Calculated properties

Q: What does r²SCAN+rVV10 give for monoclinic BaCeNiSe4 in #11?
A: The average QTAIM charge of Ba is 1.45 e, the average QTAIM charge of Ce is 1.83 e, the average QTAIM charge of Ni is 0.46 e and the average QTAIM charge of Se is -0.94 e.

Q: What does r2SCAN give for tetragonal SrMg9Zn2 in #141?
A: The average QTAIM charge of Mg is 0.75 e.

Q: What does r2SCAN give for tetragonal BaPr2CoS5 in #140?
A: The average QTAIM charge of Ba is 1.54 e, the average QTAIM charge of Pr is 1.95 e, the average QTAIM charge of Co is 0.89 e and the average QTAIM charge of S is -1.26 e.

Task: estimate the r²SCAN+rVV10 result for rhombohedral Cs3LiNp3S8 in #166.
Answer: average QTAIM charge of Cs 0.81 e, average QTAIM charge of Li 0.91 e, average QTAIM charge of Np 2.05 e and average QTAIM charge of S -1.18 e